Simulation summary

According to HSE06, MgLaIrSi2 (I-4m2) (remark: doubtful: it includes the strain energy of another functional's geometry) has a heat of formation of -0.8 eV atom⁻¹.